Calculations on the reaction Si-H + NH3 → Si-NH2 + H2 of one molecule with one Si-H bond in amorphous Si40C44H60 (SiC:H, [H] = 42 at.%) (at one 1.5 Å bond picked for a low transition state, with the attacked Si bonded to 1 H and 3 C, and the leaving H to 1 Si, before the molecule comes) with r2SCAN+rVV10 (remark: the glass is a bond-switching model) yield a Bader charge of the attacked Si of 2.70 e and a Bader charge of the leaving H of -0.67 e. With r2SCAN+rVV10, we obtain for Ba-doped monoclinic ZrO2 (P21/c) with Ba on 3.12% of cation sites and charge-compensating vacancies on 1.56% of O sites (clamped to the polar phase's (001) plane at 0% biaxial strain, in its own lowest orientation, one quasi-random Zr31BaO63 cell) a mean Bader charge of Ba of 1.54 e, a mean Bader charge of Zr of 2.67 e and a mean Bader charge of O of -1.34 e. With PBE0-D3(BJ), we obtain for the gas-phase reaction Mn(CO)5 → Mn(CO)4 + CO a Mn-C distance to the leaving ligand in the reactant of 1.841 Å, a total Wiberg-Mayer bond order to the leaving ligand of 0.79, a relaxed force constant of the bond that breaks of 255 N/m, a Bader charge on the leaving ligand in the reactant of -0.18 e and an electronic dissociation energy to unrelaxed fragments of 205 kJ/mol. Calculations on cyclo[C(CH2CH3)(SiI2)CHCHCHCH] on the Si termination of IrSi(011) (axis setting b < a < c) with rev-vdW-DF2 yield a shortest bond from adsorbate Si to surface Ir of 2.32 Å, a shortest bond from adsorbate I to surface Ir of 3.06 Å, a shortest bond from adsorbate C to surface Si of 1.94 Å, a shortest bond from adsorbate C to surface Ir of 2.34 Å, a longest C-C bond length within the adsorbate of 1.57 Å and a C-Si bond length within the adsorbate of 1.92 Å. Calculations on gaseous SnCl3(SMe)⁺ (doublet, cation of: trichloro(methanethiolato)tin) with ωB97X-D3(BJ) yield a shortest Sn-Cl distance (center to ligand) of 2.242 Å, a longest Sn-Cl distance (center to ligand) of 2.254 Å, a Sn-S distance of 2.521 Å, a smallest Cl-Sn-Cl angle of 114 degrees, a largest Cl-Sn-Cl angle of 117 degrees and a smallest Cl-Sn-S angle of 101 degrees. With LDA on r2SCAN+rVV10 geometries, we obtain for Hf in place of Zr at the 180° domain wall on (010) in polar orthorhombic (Pca21) Hf0.5Zr0.5O2 (with the tetragonal pattern kept and the polar layers in register, cations ordered in planes that alternate along c, charge 0, defect at (0.5, 0, 0.5) of the non-polar parent's cell, one defect per 53 Å² of wall, wall moving with oxygen staying in its cation tetrahedron) (remark: not checked against measurements) a barrier for the wall to step through the defect (easier direction) of 0.105 eV, a barrier for the wall to step through the defect (harder direction) of 0.138 eV, a highest overall climb for the wall to pass the defect (easier direction) of 0.137 eV, a highest overall climb for the wall to pass the defect (harder direction) of 0.138 eV and a barrier for the same area of wall without the defect of 0.080 eV. With r2SCAN+rVV10, we obtain for the etch step (*Si)SiHF2 + HF(g) → *SiH + SiHF3(g) (HF breaking the last Si-Si back bond) on Si(111):H with one H per top Si (1.15 nm² cell) a length of the new Si-H bond in the product of 1.50 Å. With rev-vdW-DF2, we obtain for the reaction Ti(N(CH3)2)(Cp)* → Ti(N(CH3)2)* + (Cp)* on Al-terminated γ-TiAl(110) (remark: this method puts whole depositions too far uphill) a reaction energy (each species adsorbed separately) of 1.64 eV. Calculations on the CH2OH adsorbate on Rh(211) with r2SCAN+rVV10//rev-vdW-DF2 (remark: the same calculation in rev-vdW-DF2 missed its lab check; the slab's lower magnetic state isn't used) yield a formation energy (against CH4(g), H2O(g) and H2(g)) of 0.53 eV. With r2SCAN on HSE06 geometries, we obtain for C(i) in 3C-SiC in F-43m, #216 (3C polytype, charge 0, spin 1, about D2d symmetry) (remark: such values missed their lab check; not corrected for spin contamination) a zero-field splitting D (spin-spin part only) of 2557 MHz and a size of the zero-field splitting E (spin-spin part only) of 0.00 MHz. Calculations on gaseous CuF(dmap)⁺ (triplet, cation of: (1-dimethylamino-2-propoxo)fluorocopper) with ωB97X-D3(BJ) (remark: a ground state's spin is unsure; the ion is at best metastable) yield a Cu-F distance of 1.734 Å, a Cu-O distance of 1.907 Å, a Cu-N distance of 1.986 Å, a F-Cu-N angle of 103 degrees, a F-Cu-O angle of 169 degrees and a N-Cu-O angle of 88 degrees. Calculations on Nb(Si) in alpha-quartz SiO2 (net spin 0 μB at charge +1 and 1 μB at charge 0) with DFT (r2SCAN) (remark: the carrier changes its orbital on the way; from an extrapolated curve; such barriers missed their lab check, and real ones can be far lower) yield a classical capture barrier from the configuration-coordinate curves (electron capture at charge +1) of 0.23 eV. Calculations on an O atom (neighbours Ga at 1.94 Å (which has 5 O), Ga at 2.01 Å (5 O), Ga at 2.04 Å (6 O), Ga at 2.04 Å (5 O)) in non-crystalline Ga2O3 (defect-free, quenched sample 4) with HSE06 ΔSCF on r2SCAN geometries (remark: not checked against measurements; a learned potential made the glass) yield a core-level O 1s binding-energy shift (relative to its element's mean in the defect-free film) of -0.19 eV. With RPBE, we obtain for WSi2 in I4/mmm, #139 (C11b structure, under a constant hydrostatic pressure of 4 GPa, in shear on (110) along [1-11], other stresses relaxed, stress and strain counted from the hydrostatic state) (remark: not checked against measurements) an ideal shear strength (first peak of the true stress) of 27.8 GPa and an engineering shear strain at the peak stress of 24.5 %. With scalar-relativistic r2SCAN, we obtain for the isolated neutral Cs–Pt diatomic system (lowest electronic state found) a highest occupied orbital energy (1.5 Å apart) of -3.24 eV, a highest occupied orbital energy (1.6 Å apart) of -3.33 eV, a highest occupied orbital energy (1.8 Å apart) of -3.51 eV, a highest occupied orbital energy (2 Å apart) of -3.73 eV, a highest occupied orbital energy (2.2 Å apart) of -3.95 eV and a highest occupied orbital energy (2.4 Å apart) of -4.09 eV. Calculations on the isolated neutral Fe–Au diatomic system (lowest electronic state found, classical scattering by the repulsive part of the potential, by centre-of-mass energy) with scalar-relativistic PBE0 (remark: not checked against measurements) yield a momentum-transfer cross section (at 100 eV) of 4.39 Å², a momentum-transfer cross section (at 300 eV) of 2.79 Å², a momentum-transfer cross section (at 1000 eV) of 1.60 Å² and a momentum-transfer cross section (at 3000 eV) of 0.892 Å². With r2SCAN+rVV10, we obtain for CH2 adsorbed on Ru(0001)-(2×2)-O with 0.25 ML O in hcp hollows (coverage 0.99 per nm², intact) (remark: not checked against measurements) an adsorption energy (negative if bound) of -4.27 eV. Calculations on an O atom (bonded to 1 In, 1 Ga and 1 Zn; 3.63 Å from the defect) at interstitial H (charge -1; as a hydroxyl; nearest metals Ga at 2.5 Å, Zn at 2.5 Å, In at 2.7 Å, Zn at 3.0 Å and In at 3.1 Å) in InGaZnO4 (amorphous, low density, 5.24 g/cm³) with DFT (r2SCAN) (remark: not checked against measurements; a learned potential made the glass; it may ionize in a larger cell; metals trap two of the electrons, and in HSE06 such forms are almost never as stable as charge +1; includes a lasting rearrangement of the glass; without the cell's charged background, about 0.2 eV higher per unit of positive charge; with the core hole its sign may differ) yield an initial-state O 1s binding-energy shift (relative to its element's mean in the defect-free film) of -0.13 eV and an initial-state O 1s binding-energy shift (relative to the same atom without the defect) of 0.04 eV. Calculations on a Ga atom (neighbours O at 1.81, 1.84 and 1.85 Å; H at 1.73 Å; nearest metal Zn at 2.95 Å; 1.73 Å from the defect) at an O vacancy holding two H (charge +2; as one H on metal and a hydroxyl; the missing O was bonded to 1 In, 1 Ga and 2 Zn; nearest metals Ga at 1.9 Å, Zn at 2.0 Å, Zn at 2.2 Å, In at 3.1 Å and Ga at 3.5 Å) in amorphous phase of In-Ga-Zn-O with 1:3:6 cation stoichiometry with LAK ΔSCF on r2SCAN geometries (remark: not checked against measurements; a learned potential made the glass; without the cell's charged background, about 0.2 eV higher per unit of positive charge) yield a core-level Ga 2p binding-energy shift (relative to its element's mean in the defect-free film) of 0.43 eV. Calculations on the isolated neutral S–Y diatomic system (lowest electronic state found, spin-unrestricted) with scalar-relativistic r2SCAN yield a net number of unpaired spins (0.2 Å apart) of 1, a net number of unpaired spins (0.25 Å apart) of 1, a net number of unpaired spins (0.3 Å apart) of 1, a net number of unpaired spins (0.35 Å apart) of 1, a net number of unpaired spins (0.4 Å apart) of 1 and a net number of unpaired spins (0.45 Å apart) of 1. Calculations on the surface reaction MoHO2Cl* + H* ⟶ MoO2Cl* + H2* on the Mo(110) slab with RPBE//rev-vdW-DF2 (remark: this method puts whole depositions too far uphill) yield a reaction energy (each species adsorbed separately) of 0.92 eV. Calculations on AlH(CH3)2 adsorbed on Al/Ir-terminated IrAl(110) with detailed balance with unit sticking on RPBE//rev-vdW-DF2 (remark: the same calculation in rev-vdW-DF2 missed its lab check on binding energies; a bond is so stretched that an adsorbate may be little more than its pieces) yield a log10 of the desorption rate constant in s⁻¹ (200 °C) of -5.0, a log10 of the desorption rate constant in s⁻¹ (300 °C) of -1.2 and a log10 of the desorption rate constant in s⁻¹ (400 °C) of 1.4. With transition-state theory on HSE06-D3(BJ)//r2SCAN+rVV10 with a CCSD(T) cluster correction, we obtain for the reaction H2(g) + Cl* → H* + HCl(g) (exchange with a surface group; the two bonds swap partners) at a surface Ge atom next to Si on Si(001)-(2×1):Cl (2.36 nm² cell) (remark: not checked against measurements; other bonds change too) a log10 of the rate of crossing the barrier in s⁻¹ (from the gas at 1 Torr, per free site, 400 °C) of -10.8, a log10 of the rate of crossing the barrier in s⁻¹ (from the gas at 1 Torr, per free site, 600 °C) of -7.4, a log10 of the rate of crossing the barrier in s⁻¹ (from the gas at 1 Torr, per free site, 800 °C) of -5.2 and a log10 of the rate of crossing the barrier in s⁻¹ (from the gas at 1 Torr, per free site, 1000 °C) of -3.8. With DFT (r2SCAN), we obtain for a nearest-neighbor Ge(Al)–H(i) pair in wurtzite AlN in P63mc, #186 (charge 0, atom: Ge with 1 H at 1.71 Å and 4 N at 1.90 to 2.00 Å, part of the defect) a Bader charge of Ge (ground state) of 2.01 e. Calculations on V(Al) in AuAl2 in Fm-3m, #225 with r2SCAN + dilute-defect thermodynamics (remark: this method missed its lab check on diffusion in compounds) yield an effective (Arrhenius) formation energy at 300 °C (stoichiometric crystal) of 1.56 eV, an effective (Arrhenius) formation energy at 300 °C (0.2 at.% excess Al) of 2.03 eV and an effective (Arrhenius) formation energy at 300 °C (0.2 at.% excess Au) of 1.09 eV. With PBE0-D3(BJ), we obtain for the gas-phase reaction Zr(iBu)(OMe)3 → ZrH(OMe)3 + Me2C=CH2 (remark: not checked against measurements) a reaction enthalpy at 298 K of 108.7 kJ/mol and a reaction entropy at 298 K and 1 bar of 158 J/(mol K). With DD-RSH-CAM, we obtain for Cr(i) in rhombohedral Sb2Te3 a distance from the Cr atom to its nearest neighbour, Te (charge +2) of 2.85 Å and a distance from the Cr atom to its nearest neighbour, Te (charge +1) of 2.89 Å. Calculations on the reactant complex of the gas-phase reaction Ru(cymene) + Si(OH)4 → RuH(OSi(OH)3)(cymene) (triplet; second reactant: a molecular model of a silanol, in a model with no Si-H; surface modeled: silica; cymene: p-cymene) with ωB97X-D3(BJ) yield a total Hirshfeld charge on the first reactant's atoms of 0.01 e and a net spin population on the first reactant's atoms of 1.93. With PBEsol on r2SCAN geometries, we obtain for substitutional Li on the Cd site at the (111) intrinsic stacking fault in CdTe in F-43m, #216 (charge -1) (remark: not checked against measurements) a segregation energy (on the site nearest the fault plane, negative if bound, from the side of the polar fault on which the guest's energy is lower) of 0.015 eV and a segregation energy (on the lowest site near the fault, negative if bound, from the side of the polar fault on which the guest's energy is lower) of 0.004 eV. Calculations on gaseous Ga(OEt)2 (name: diethoxogallium) with ωB97M-V without VV10//ωB97X-D3(BJ) yield a dipole moment of 2.23 D. Calculations on C(Hf) in monoclinic HfO2 in P21/c, #14 (charge -4, C relaxed off the site, like an interstitial beside a vacancy, no free-carrier scattering, 1e20 defects/cm³, averaged over directions) with r2SCAN + T-matrix and Boltzmann transport (remark: this method missed its lab check on dopants that give free carriers; the defect's scattering is probably a little low; the host's anharmonic force constants fit less well than usual) yield a lattice thermal conductivity at 300 K (with only the defect's force-constant change) of 7.92 W/(m K). Calculations on Si-doped polar orthorhombic ZrO2 (Pca2₁) with Si on 6.25% of cation sites (clamped to the polar phase's (111) plane at +1% biaxial strain, in its own lowest orientation, one quasi-random Zr30Si2O64 cell) with r2SCAN+rVV10 (remark: not checked against measurements; the polar phase is strongly distorted; the best-oriented polar phase is strongly distorted) yield an energy relative to the polar Pca21 film of 0.0 meV per formula unit.